DFT results

r²SCAN gives an O atom (bonded to 1 In, 1 Ga and 2 Zn; to 1 Ga and 2 Zn without the defect; 3.22 Å from the defect) at an O vacancy holding two H (charge +2; as one H on metal and a hydroxyl; the missing O was bonded to 2 In and 1 Ga; nearest metals Ga at 1.8 Å, In at 2.1 Å, In at 2.5 Å, Ga at 2.9 Å and Zn at 3.1 Å) in a-In–Ga–Zn–O with cation ratio In:Ga:Zn = 2:3:1 (remark: not checked against measurements; a learned potential made the glass; without the cell's charged background, about 0.2 eV higher per unit of positive charge; with the core hole its sign may differ) an O 1s binding energy shift in the initial-state approximation, relative to the O mean in the pristine film of 0.33 eV and an initial-state contribution to the O 1s binding energy shift, referenced to the same atom with no defect present of 0.97 eV. LC-ωPBE-D3(BJ)/SMD//B3LYP-D4 predicts that InF2(H2O)–OIn(OH)2(H2O) + H3O⁺(aq) (In–O acid hydrolysis, In2O3 cluster model) (with 3 extra water molecules treated explicitly, 1 mol L⁻¹ etchant, via hydrolysis) (remark: this method missed its lab check; the metal has fewer neighbors than in many solids, so may react far more easily than its film; the metal may hold too few waters; ωB97M-V's barriers on metals are below measured ones; forms with a further bridge, which can be much lower, were left out) has an activation free energy at 25 °C (largest rise from the reactants or any earlier minimum) of 46.4 kJ mol⁻¹ and a log10 k (Eyring, per bond, k in s⁻¹, 25 °C, 1 M etchant) of 4.7. r²SCAN gives an O atom (bonded to 2 In and 1 Ga; to 2 In and 2 Ga without the defect; 2.48 Å from the defect) at an O vacancy with one H 3.7 Å away (charge -1; as H on metal; the missing O was bonded to 2 In and 1 Ga; the metals nearest to the vacant site are In at 2.0 Å, In at 2.0 Å, In at 3.4 Å, In at 3.4 Å and In at 3.5 Å) in amorphous In-Ga mixed oxide with a molar In-to-Ga ratio of 3:1 (remark: such values missed their lab check; a learned potential made the glass; metals trap two of the electrons, and in HSE06 such forms are almost never as stable as charge +1) a ¹⁷O quadrupole coupling constant (C_Q) of 4.36 MHz and an EFG asymmetry parameter η of 0.38. LAK on r²SCAN geometries predicts that an In atom (bonded to 6 O; 2.79 Å from the defect) at interstitial H (charge +1; as a hydroxyl; nearest metals Ga at 2.7 Å, Ga at 2.7 Å, In at 2.8 Å, In at 2.8 Å and In at 3.0 Å) in a-In–Ga–Zn–O with cation ratio In:Ga:Zn = 4:1:1 (remark: such values missed their lab check, which had only other elements; a learned potential made the glass) has a C_Q (e²qQ/h) of ¹¹⁵In of 236 MHz.